When the reaction Ir(acac)(CO)2* → Ir(acac)(CO)* + CO* on Ir(211) precovered with 4.4 Al per nm² (1.82 nm² cell, acac: acetylacetonate) is calculated with rev-vdW-DF2 (remark: this method missed its lab check on clean surfaces' barriers; only an estimate, as no saddle converged), the transition-state level on the energy profile, with the gas-phase reactant as zero is -2.92 eV and the ΔE_a,app (covered − clean), with gas-phase reference states is 1.42 eV.

We ran optB88-vdW//rev-vdW-DF2 on the splitting of surface-bound MoBr4 into adsorbed MoBr3 and one bromine adatom on the silicon-terminated (110) face of Mo3Si precovered with 14.8 hydrogen atoms per square nanometer (1.35 nm² cell) (remark: the same calculation in rev-vdW-DF2 missed its lab check on clean surfaces' barriers; the layer rearranges into a higher form than its reference, and a lower one may exist) and found that its transition-state level on the energy profile, with the gas-phase reactant as zero is -2.51 eV and its ΔE_a,app (covered − clean), with gas-phase reference states is 0.78 eV.

When the SiH2I2* → SiH2I* + I* elementary reaction on Si-terminated IrSi ((011) facet, axes b < a < c) with an Si precoverage of 7.6 per nm² (1.57 nm² cell) is calculated with RPBE//rev-vdW-DF2 (remark: DFT didn't follow the whole path), the transition-state level on the energy profile, with the gas-phase reactant as zero is 0.50 eV.

We ran rev-vdW-DF2 on SiCl4* → SiCl3* + Cl* on Si-terminated NbSi2(10-12) with 9.1 Cl nm⁻² preadsorbed (1.53 nm² cell) (remark: this method missed its lab check on clean surfaces' barriers; the layer has a lower arrangement that the search missed; the barrier may be too high, as the path starts above the reactants' lowest state; the surface itself rearranges; counts from the reactant's rearranged layer; the top may be too high, as its layer is in a higher form than the reactant's; the search may have missed a lower arrangement of the layer; may include a further rebuilding of the surface; the barrier may be too low, as DFT didn't follow the whole path) and found that its transition-state level on the energy profile, with the gas-phase reactant as zero is 1.78 eV.

When the reaction SiH(CH3)3* → SiH(CH3)2* + CH3* on Ru(0001) precovered with 5.9 Cl per nm² (1.02 nm² cell) is calculated with RPBE//rev-vdW-DF2 (remark: the barrier may be too high, as the path starts above the reactants' lowest state; any barrier to entering the layer is left out; only an estimate, as no saddle converged), the transition-state level on the energy profile, with the gas-phase reactant as zero is 1.68 eV.

When the loss of one F atom from adsorbed RhF6 to the Rh(111) surface, leaving RhF5* and F*, at a fluorine precoverage of 9.9 atoms per nm² (1.01 nm² cell) is calculated with RPBE//rev-vdW-DF2 (remark: any barrier to entering the layer is left out), the transition-state level on the energy profile, with the gas-phase reactant as zero is 0.54 eV.

We ran rev-vdW-DF2 on HCHO* → CH2* + O* on Mo(110) precovered with 2.9 (CH3)3CN/nm² (1.75 nm² cell) (remark: this method missed its lab check on clean surfaces' barriers; any barrier to entering the layer is left out) and found that its transition-state level on the energy profile, with the gas-phase reactant as zero is -1.72 eV.

When the splitting of surface-bound Ti(CH3)Cl3 into surface-bound Ti(CH2)Cl3 and one hydrogen adatom on the Si termination of C54-TiSi2(111) precovered with CH3 at an areal density of 8.8 nm⁻² (1.36 nm² cell) is calculated with optB88-vdW//rev-vdW-DF2 (remark: the same calculation in rev-vdW-DF2 missed its lab check on clean surfaces' barriers; the surface itself rearranges; the layer rearranges into a higher form than its reference, and a lower one may exist; may include a further rebuilding of the surface), the transition-state level on the energy profile, with the gas-phase reactant as zero is 1.75 eV.

When the reaction SiHCl3* → SiHCl2* + Cl* on Ni/Si-terminated NiSi(111) precovered with 8.6 CO per nm² (1.16 nm² cell) is calculated with r2SCAN+rVV10//rev-vdW-DF2 (remark: the same calculation in rev-vdW-DF2 missed its lab check on clean surfaces' barriers; the barrier may be too high, as the path starts above the reactants' lowest state; the surface itself rearranges; the layer rearranges into a higher form than its reference, and a lower one may exist; further bonds break past the saddle), the transition-state level on the energy profile, with the gas-phase reactant as zero is 2.26 eV and the ΔE_a,app (covered − clean), with gas-phase reference states is 1.98 eV.

We ran RPBE//rev-vdW-DF2 on bond scission RuCl2(CO)3* → RuCl(CO)3* + Cl* on Ru/Si-terminated CsCl-structure RuSi(110) bearing 6.2 coadsorbed CH3 per nm² (0.97 nm² cell) (remark: the barrier may be too high, as the path starts above the reactants' lowest state; the saddle has no imaginary mode on a rigid slab; the surface itself rearranges; the layer rearranges into a higher form than its reference, and a lower one may exist) and found that its transition-state level on the energy profile, with the gas-phase reactant as zero is 2.47 eV and its ΔE_a,app (covered − clean), with gas-phase reference states is 3.45 eV.

We ran optB88-vdW//rev-vdW-DF2 on the reaction SiCl3N(C(CH3)(NCH3))(CH3)* → Me-amd* + SiCl3* on Co/Si-terminated CoSi2(110) (Me-amd: N,N'-dimethylacetamidinate) (remark: the same calculation in rev-vdW-DF2 missed its lab check; the saddle is mainly another motion than the bond's breaking) and found that its transition-state level on the energy profile, with the gas-phase reactant as zero is -0.14 eV.

When the reaction MoO2Br2* → MoOBr2* + O* on Si-terminated tetragonal MoSi2(112) precovered with 5.6 I per nm² (1.24 nm² cell) is calculated with optB88-vdW//rev-vdW-DF2 (remark: the same calculation in rev-vdW-DF2 missed its lab check on clean surfaces' barriers; the barrier may be too high, as the path starts above the reactants' lowest state; the surface itself rearranges; the layer rearranges into a higher form than its reference, and a lower one may exist; the search may have missed a lower arrangement of the layer), the transition-state level on the energy profile, with the gas-phase reactant as zero is -1.10 eV and the ΔE_a,app (covered − clean), with gas-phase reference states is 1.63 eV.